We ran PBEsol+DMFT on Co3Ni [P-6m2] and found that its largest lasting moment of a d shell in the paramagnet is 0.812 μB, its largest instantaneous moment of a d shell is 1.627 μB and its mass enhancement of the quasiparticles is 2.184. When Al₃Cu₂Rh [No. 65] is calculated with PBEsol+DMFT, the largest lasting moment of a d shell in the paramagnet is 0.039 μB, the largest instantaneous moment of a d shell is 1.077 μB and the mass enhancement of the quasiparticles is 1.027. We ran PBEsol+DMFT on T′-CuLa₂O₄ (biaxial ε∥ = +1%, (001) plane) (remark: doubtful: the run may have ended in a false, metastable or unconverged electronic or spin state) and found that its largest lasting moment of a d shell in the paramagnet is 0.132 μB, its largest instantaneous moment of a d shell is 0.706 μB and its mass enhancement of the quasiparticles is 1.345. When dhcp Pd is calculated with PBEsol+DMFT, the largest lasting moment of a d shell in the paramagnet is 0.139 μB, the largest instantaneous moment of a d shell is 0.738 μB and the mass enhancement of the quasiparticles is 1.299. We ran PBEsol+DMFT on hexagonal MnCoGe [P63/mmc] and found that its largest lasting moment of a d shell in the paramagnet is 3.137 μB and its largest instantaneous moment of a d shell is 3.379 μB. We ran PBEsol+DMFT on Rb2MnPbS4 [I-42m] (remark: not the ground state) and found that its largest lasting moment of a d shell in the paramagnet is 4.774 μB and its largest instantaneous moment of a d shell is 4.798 μB. We ran PBEsol+DMFT on MnSe₂ [No. 194] (at the lattice parameters of VSe₂) and found that its largest lasting moment of a d shell in the paramagnet is 2.791 μB and its largest instantaneous moment of a d shell is 3.139 μB. We ran PBEsol+DMFT on NiPdCl₆ [No. 148] (remark: not the ground state) and found that its largest lasting moment of a d shell in the paramagnet is 1.761 μB and its largest instantaneous moment of a d shell is 1.845 μB. We ran PBEsol+DMFT on Co₄NbSc [No. 216] and found that its largest lasting moment of a d shell in the paramagnet is 0.226 μB, its largest instantaneous moment of a d shell is 1.774 μB and its mass enhancement of the quasiparticles is 1.416. When Pd₈Co [No. 139] is calculated with PBEsol+DMFT, the largest lasting moment of a d shell in the paramagnet is 1.931 μB and the largest instantaneous moment of a d shell is 2.023 μB. We ran PBEsol+DMFT on A15 AuV₃ [No. 223] and found that its largest lasting moment of a d shell in the paramagnet is 0.491 μB, its largest instantaneous moment of a d shell is 1.973 μB and its mass enhancement of the quasiparticles is 1.486. We ran PBEsol+DMFT on Nb₄Ta₂CN₂ [No. 5] and found that its largest lasting moment of a d shell in the paramagnet is 0.055 μB, its largest instantaneous moment of a d shell is 1.682 μB and its mass enhancement of the quasiparticles is 1.062. When AlCoRu [No. 63] (biaxial ε∥ = +1.6%, (001) plane) is calculated with PBEsol+DMFT, the largest lasting moment of a d shell in the paramagnet is 1.258 μB, the largest instantaneous moment of a d shell is 1.764 μB and the mass enhancement of the quasiparticles is 2.881. We ran PBEsol+DMFT on Nb₂Ti₂N₃ [No. 139] and found that its largest lasting moment of a d shell in the paramagnet is 0.077 μB, its largest instantaneous moment of a d shell is 1.650 μB and its mass enhancement of the quasiparticles is 1.138. When ZnTi₃ [No. 223] is calculated with PBEsol+DMFT, the largest lasting moment of a d shell in the paramagnet is 0.213 μB, the largest instantaneous moment of a d shell is 1.702 μB and the mass enhancement of the quasiparticles is 1.249. We ran PBEsol+DMFT on ZnPd₂Y₃ [No. 123] and found that its largest lasting moment of a d shell in the paramagnet is 0.000 μB, its largest instantaneous moment of a d shell is 0.737 μB and its mass enhancement of the quasiparticles is 1.005.